Computed values

* Ga2Mg2Se4S (space group P-3m1), at 300 K: r2SCAN+rVV10 percentage ratio of third-order to harmonic forces under classical thermal sampling 19, percent of heat-carrying phonon scattering due to four-phonon processes 9, coherences' conductivity κC as a percentage of total lattice thermal conductivity 3
* Y2GeTaN5 (space group Cmc21), electrons: HSE06 + spin-orbit coupling S (300 K, doping 1e+18 cm⁻³) -404 μV K⁻¹, S (300 K, doping 1e+19 cm⁻³) -214 μV K⁻¹, S (300 K, doping 1e+20 cm⁻³) -70 μV K⁻¹
* lithium aluminum nitride (space group Ia-3), electrons: r2SCAN + spin-orbit coupling maximum PF/τ at room temperature 8.1 ×10¹⁰ W/(m K² s), maximum PF/τ at 600 K 23 ×10¹⁰ W/(m K² s), maximum PF/τ at 900 K 42 ×10¹⁰ W/(m K² s)
* O1-CoO2 (space group P-3m1), at 600 K: r2SCAN+U+rVV10 lattice contribution to the thermal conductivity 63 W m-1 K-1, κ_lat without phonon-isotope scattering 63 W m-1 K-1, lattice thermal conductivity of a polycrystal with 100 nm grains 40 W m-1 K-1, lattice thermal diffusivity αL 17 mm²/s, volumetric specific heat at constant volume 3.77 MJ/(m³ K), heat-capacity-weighted anharmonic phonon linewidth as a percentage of frequency 0.71
* α-gallium oxide (space group R-3c): r²SCAN one-dimensional rms displacement of Ga atoms at 0 K 0.035 angstrom, one-dimensional rms displacement of O atoms at 0 K 0.050 angstrom
* yttrium nickel bromide Y6NiBr10 (space group P-1), holes: HSE06 + spin-orbit coupling S (600 K, doping 1e+18 cm⁻³) 659 μV K⁻¹, S (600 K, doping 1e+19 cm⁻³) 469 μV K⁻¹, S (600 K, doping 1e+20 cm⁻³) 273 μV K⁻¹, S (600 K, doping 1e+21 cm⁻³) 91 μV K⁻¹
* CsCaN3O6 (space group R3), electrons: r2SCAN + spin-orbit coupling (remark: The electrons are so heavy that they may hop rather than move in bands, which the calculation assumes) maximum PF/τ at room temperature 11 ×10¹⁰ W/(m K² s), maximum PF/τ at 600 K 11 ×10¹⁰ W/(m K² s), maximum PF/τ at 900 K 8.4 ×10¹⁰ W/(m K² s)
* ordered AgGaTe1.5S0.5 (space group C2): r2SCAN + spin-orbit coupling (remark: The undoped crystal's own electrons and holes change the coefficient by 10 μV/K or more up to 10¹⁸ per cm³ at 900 K, and the second set's often at heavier doping and lower temperature too. Those values hang on the gap, and on giving electrons and holes the same relaxation time. r2SCAN usually makes a gap too narrow. HSE06 gives these bands a gap of 1.32 eV) ni(600 K) 2.6e+15 cm⁻³, ni(900 K) 1e+17 cm⁻³